{"compound": "single F atom inserted into amorphous Ta2N", "system": "averaged over the simulated samples, no tunneling contribution", "method": "r2SCAN + harmonic transition-state theory", "remark": "not checked against measurements; a cell of the glass isn't fully settled; the settled glass's own saddles weren't calculated, which makes the barrier unsure; a most stable site has a host atom moved to another place, and a lower one may have been missed; a site's energy may be too low, if the glass itself settled; for H in metallic glasses such barriers are mostly above the measured ones; a learned potential made the glass; may be off by several orders of magnitude", "log10 of the diffusivity in m²/s (25 °C)": -55.2, "log10 of the diffusivity in m²/s (100 °C)": -45.5, "log10 of the diffusivity in m²/s (400 °C)": -28.3}
{"compound": "Ti2AlC", "space_group": "#194", "system": "N interstitial migration, slowest direction, parallel to [001]", "method": "r2SCAN+rVV10 + harmonic transition-state theory on rescaled r2SCAN geometries and vibrations", "remark": "not checked against measurements; most of the impurity would be trapped at vacancies, so a measured diffusivity would be lower; reaching this path from the most stable site may cost more", "log10 of the diffusivity in m²/s (100 °C)": -54.5, "log10 of the diffusivity in m²/s (400 °C)": -32.4, "log10 of the diffusivity in m²/s (800 °C)": -22.2, "activation energy of diffusion (Arrhenius slope at 400 °C) [eV]": 3.67, "log10 of the diffusion prefactor D0 in m²/s (400 °C)": -5.0}
{"compound": "divanadium nitride (V2N)", "space_group": "#162", "system": "F interstitial migration, along the fastest diffusion direction, in the (001) plane", "method": "r2SCAN+rVV10 + harmonic transition-state theory on rescaled r2SCAN geometries and vibrations", "remark": "not checked against measurements; reaching this path from the most stable site may cost more", "log10 of the diffusivity in m²/s (100 °C)": -16.7, "log10 of the diffusivity in m²/s (400 °C)": -12.2, "log10 of the diffusivity in m²/s (800 °C)": -10.1, "activation energy of diffusion (Arrhenius slope at 400 °C) [eV]": 0.75, "log10 of the diffusion prefactor D0 in m²/s (400 °C)": -6.6}
{"compound": "TiAl3", "space_group": "I4/mmm", "system": "Ar migration by the interstitial mechanism, at rest Ar takes a site of Al and pushes that atom out, in the fastest direction, within the (001) plane", "method": "r2SCAN+rVV10 + harmonic transition-state theory on rescaled r2SCAN geometries and vibrations", "remark": "not checked against measurements; the lowest interstitial has a host atom off its site, which may take a high barrier to reach; in the undisturbed crystal it would dissolve less, bind to vacancies much more strongly and perhaps move faster; one saddle of the network is mostly a move of host atoms, with an assumed prefactor; most of the impurity would be trapped at vacancies, so a measured diffusivity would be lower; reaching this path from the most stable site may cost more", "log10 of the diffusivity in m²/s (100 °C)": -25.6, "log10 of the diffusivity in m²/s (400 °C)": -17.2, "log10 of the diffusivity in m²/s (800 °C)": -13.3, "activation energy of diffusion (Arrhenius slope at 400 °C) [eV]": 1.39, "log10 of the diffusion prefactor D0 in m²/s (400 °C)": -6.8}